Calculated properties

HSE06 predicts that Cs3SeO4H (space group P-43m) has a calculated energy band gap of 3.1 eV.
HSE06 predicts that Al2GaScN4 (space group R3m) (+0.75% biaxial strain parallel to (0001)) has a calculated energy band gap of 3.8 eV.
HSE06 gives Al3Ga3InP7 (space group R3m) a calculated energy band gap of 1.8 eV.
TASK predicts that Cd3Pb2STe4 (space group R3m) has a calculated energy band gap of 1.4 eV.